With HSE06+D3, we obtain for Hg₃SnTe₂F₆ (P3̄m1) an E_form of -1.6 eV/atom. Calculations on Rb₂HgZn₂GeTe₆ (P2₁) with r²SCAN+rVV10 yield an E_form of -0.5 eV/atom. With r2SCAN, we obtain for Na₄Au₂O (P4/nmm) an E_form of -0.7 eV/atom. With r2SCAN, we obtain for CrPd (Cmcm) an E_form of 0.0 eV/atom. Calculations on TlDySe₂ (R3̄m) with r²SCAN+rVV10 yield an E_form of -1.6 eV/atom. With r2SCAN, we obtain for LiZnTiVN₄ (Pc) an E_form of -1.0 eV/atom. With r²SCAN+rVV10, we obtain for InGaTeSe (R3m) an E_form of -0.5 eV/atom. With r2SCAN, we obtain for Ba₆AuIn₇O₁₆ (I4̄2d) an E_form of -2.1 eV/atom.